Within PBEsol+D3, a neutral missing Ga atom (site 1 of 2) in triclinic Ga4GeSiO10 (No. 2) (32-atom cell) is found to have a net spin moment of the cell of 3 μB and a largest spin moment on one atom of 0.399 μB. A Bi atom occupying a Hf lattice site in monoclinic CsRbAg2HfSe4 (No. 3) (1 in 4) was studied in MS0, where its net spin moment of the cell equals 1.001 μB and its largest spin moment on one atom equals 0.143 μB. Within GGA-PBEsol, a neutral Mg vacancy (next to 1 S and 3 Te) in Mg2STe (R3m) (64-atom cell) (remark: doubtful) is found to have a net spin moment of the cell of 0.500 μB and a largest spin moment on one atom of 0.079 μB. A Ga atom occupying a Ge lattice site in rhombohedral Li2PbGeCl6 (No. 146) (1 in 4) was studied in DFT-LDA, where its net spin moment of the cell equals 0.998 μB and its largest spin moment on one atom equals 0.373 μB. Within DFT-LDA, a Pb atom occupying a Ga lattice site in monoclinic CrGaF4 (No. 15) (1 in 6) is found to have a net spin moment of the cell of 19 μB and a largest spin moment on one atom of 3.163 μB. Within AM05, neutral interstitial Li in monoclinic Li2MnF5 (No. 15) (32-atom cell) is found to have a net spin moment of the cell of 0.961 μB and a largest spin moment on one atom of 4.470 μB. Within GGA-PBEsol, Se substituting for Br in a sheet of CaOBr (1 in 8) is found to have a net spin moment of the cell of 1 μB and a largest spin moment on one atom of 0.640 μB. Within r2SCAN+rVV10, a Zn atom occupying an Al lattice site in orthorhombic MgAl2O4 (No. 63) (1 in 20) is found to have a net spin moment of the cell of 1 μB and a largest spin moment on one atom of 0.288 μB. Within r²SCAN, a neutral missing Bi atom in rhombohedral K4CdBi2 (No. 166) (28-atom cell) (remark: doubtful) is found to have a net spin moment of the cell of 0.000 μB and a largest spin moment on one atom of 0.000 μB. Neutral interstitial Xe in trigonal BaMnZnF6 (No. 149) (27-atom cell) was studied in r²SCAN, where its net spin moment of the cell equals 15 μB and its largest spin moment on one atom equals 4.593 μB. Within GGA-PBEsol, a neutral missing Cl atom in a sheet of CaOCl (24-atom cell) is found to have a net spin moment of the cell of 1 μB and a largest spin moment on one atom of 0.464 μB. Within rVV10, a Cl atom occupying a Se lattice site (site 1 of 4) in triclinic YPSe4 (No. 2) (1 in 16) is found to have a net spin moment of the cell of 1 μB and a largest spin moment on one atom of 0.198 μB. N substituting for O (site 2 of 3) in BaO6Cl2 (Fdd2) (1 in 24) was studied in GGA-PBEsol, where its net spin moment of the cell equals 1 μB and its largest spin moment on one atom equals 0.299 μB. Within DFT-LDA, Ba substituting for Rb in RbCuO2 (C2/c) (1 in 8) (remark: doubtful: the moment doesn't fit the electron count, so bands are partly filled on this k-mesh) is found to have a net spin moment of the cell of 0.810 μB and a largest spin moment on one atom of 0.152 μB. Sb substituting for Se in Gd5Se2O10Br3 (C2/m) (1 in 4) was studied in GGA-PBEsol (remark: doubtful), where its net spin moment of the cell equals 71 μB. A neutral missing Ti atom in monoclinic TiMnO4 (No. 14) (36-atom cell) was studied in vdW-DF-C09, where its net spin moment of the cell equals 3.947 μB and its largest spin moment on one atom equals 2.429 μB. Within HSE, an In atom occupying a Zn lattice site in rhombohedral MnZnTi2O6 (No. 146) (1 in 4) (remark: doubtful: the run may have ended in a false, metastable or unconverged electronic or spin state) is found to have a net spin moment of the cell of 21 μB. Within HLE17, a neutral Ba vacancy (5-fold site) in Ba2OFAt (C2/m) (30-atom cell) (remark: doubtful) is found to have a net spin moment of the cell of 0.000 μB and a largest spin moment on one atom of 0.719 μB. Within GGA-PBEsol, an O atom occupying a F lattice site (site 1 of 2) in rhombohedral Rb3SbF6 (No. 146) (1 in 24) is found to have a net spin moment of the cell of 1 μB. A C atom occupying a P lattice site in hexagonal KPbP (No. 186) (12.5% C) was studied in r²SCAN, where its net spin moment of the cell equals 1 μB. A neutral Rh vacancy (site 1 of 4) in MnFe2Rh9 (P4/mmm) (48-atom cell) was studied in GAM (remark: not the ground state; doubtful), where its net spin moment of the cell equals 50.27 μB. Pt substituting for Ni (site 2 of 3) in CaHf2Ni9 (C2/m) (1 in 27) was studied in GGA-PBEsol (remark: doubtful: two programs disagree under PBEsol), where its net spin moment of the cell equals 1.329 μB. Within GGA-PBEsol, a Ca atom occupying a Ru lattice site in TiSi2-type RuAl2 (1 in 8) (remark: doubtful) is found to have a net spin moment of the cell of 0.154 μB and a largest spin moment on one atom of 0.015 μB. A Hf atom occupying a Pu lattice site in MgCu2-type PuAl2 (1 in 16) was studied in PBEsol+D3(BJ)-ATM (remark: doubtful: the moment doesn't fit the electron count, so bands are partly filled on this k-mesh), where its net spin moment of the cell equals 5.423 μB and its largest spin moment on one atom equals 4.790 μB.